{"formula": "Tm5RuIn4", "sg": "P4/mmm", "xc": "r2SCAN meta-GGA", "remark": "4f moments left out", "total magnetic moment per atom [Bohr magnetons per atom]": 0.0}